{"compound": "beta-Ga2O3", "space_group": "C2/m", "system": "Fe on Ga's site next to In on Ga's site, charge +1, spin 2, on the Ga site with 6 O at a mean 2.00 Å and the Ga site with 6 O at a mean 2.00 Å, about C1 symmetry, nucleus: O with 2 Ga at 1.84 Å and 1 Fe at 1.97 Å, 1.97 Å from the atom with the most spin", "method": "PBEsol on HSE06 geometries", "remark": "the ground state is unsure", "isotropic hyperfine interaction with the oxygen-17 nucleus [MHz]": -25.1, "anisotropic part b of the ¹⁷O hyperfine interaction (A∥ = a_iso + 2b) [MHz]": -2.11, "quadrupolar coupling constant χ of oxygen-17 [MHz]": 5.36, "atomic spin population (Voronoi partitioning) [electrons]": 0.179}
{"compound": "fluorinated monoclinic ZrO2(-111), with 18.0 F per nm²", "system": "reaction Zr* + 4 F* + 2 HBr(g) → Zr vacancy + ZrF2Br2(g) + 2 HF(g) at a top Zr atom (originally bonded to 6 F; already out on the surface, 6.4 Å from its lattice site), in a rebuilt form of the surface, 1.33 nm² cell", "method": "RPBE//r2SCAN+rVV10", "remark": "r2SCAN+rVV10 missed its lab check on which materials etch; the surface has many rebuilt forms, and lower ones may exist; the surface is metastable, as it has a lower form", "energy of the overall reaction per atom removed [eV]": 1.37}
{"compound": "NH2/H-terminated AlN(10-10) (one NH2 on each surface Al, one H on each surface N)", "system": "gain peak (mostly the antisymmetric N-H stretch of NH2 bonded to Hf) in the infrared difference spectrum (after less before, reacting groups only, field normal to the surface, 20 cm-1 line width) of the step N-H* + N-Hf(NH2)3* → (N)2Hf(NH2)2* + NH3 (earlier: HfCl4 binds at N-H and loses Cl as HCl, then NH3 replaces the grafted group's Cl with NH2, releasing HCl (three times)), 0.9 nm² supercell", "method": "r2SCAN+rVV10", "remark": "the product may have lower forms", "harmonic vibrational wavenumber ν̃ [cm⁻¹]": 3561}
{"compound": "hydroxylated m-HfO2(-111) slab with 2.3 singly coordinated and 2.3 bridge-bonded OH groups per nm² of surface", "system": "surface Hf atom (bonded to 6 O, and to C of the adsorbate; 1.6 Å below the adsorbate-free surface's top heavy atom) beside the adsorbed product of the step Ni(CO)4 → Ni(CO)3* + CO, areal coverage of 0.76 per square nanometer", "method": "r2SCAN on r2SCAN+rVV10 geometries", "remark": "the product may have lower forms; less sure, as electrons probably drifted into a level that the hole pulls down", "q_Bader(Hf) with the core hole (hole charge included) [e]": 2.71}
{"compound": "zb-GaN:Be,Sn with Be on 4.17% and Sn on 4.17% of cation sites", "system": "stress-free, Ga44Be2Sn2N48 SQS supercell, one configuration", "method": "r2SCAN+rVV10", "volume per cation [Å^3]": 22.61}
{"compound": "gallium zinc oxide (amorphous, 1 Ga per 5 Zn)", "system": "O atom (bonded to 1 Ga and 2 Zn; 3.04 Å from the defect) at an O vacancy holding one H (charge -1; as H on metal; the missing O was bonded to 4 Zn; nearest metals Zn at 1.9 Å, Zn at 2.0 Å, Zn at 2.1 Å, Zn at 2.2 Å and Zn at 3.4 Å)", "method": "HSE06 on r2SCAN geometries", "remark": "such values missed their lab check; a learned potential made the glass; it may ionize in a larger cell; metals trap two of the electrons, and in HSE06 such forms are almost never as stable as charge +1", "¹⁷O quadrupole coupling constant (C_Q) [MHz]": 5.50}
{"compound": "initially bare Cu2O(111), after adsorbing 0.8 HCl per nm²", "system": "reaction HCl(g) → HCl(surface, split or whole), 1.24 nm² cell", "method": "rev-vdW-DF2//r2SCAN+rVV10", "remark": "not checked against measurements; a rebuilt layer, which a real surface needn't reach; its electronic state is in doubt", "average reaction energy from zero to this coverage [eV]": -2.12}
{"compound": "amorphous Ga-Zn oxide (Ga:Zn = 1:2)", "system": "O atom (bonded to 1 Ga and 2 Zn; 3.88 Å from the defect) at an O vacancy holding one H (charge +1; as H on metal; the missing O was bonded to 1 Ga and 3 Zn; nearest metals Ga at 1.8 Å, Zn at 2.3 Å, Zn at 2.4 Å, Zn at 2.5 Å and Zn at 3.6 Å)", "method": "LAK on r2SCAN geometries", "remark": "such values missed their lab check; a learned potential made the glass", "¹⁷O quadrupole coupling constant (C_Q) [MHz]": 5.03}